DFT results

r²SCAN+rVV10 predicts that Al(111) on LaAlO3(10−14) (rhombohedral perovskite structure) has a spacing of 2.07 Å.
r²SCAN+rVV10 gives a film of Ni (111) on CaMoO₄ (112) a spacing of 1.22 Å.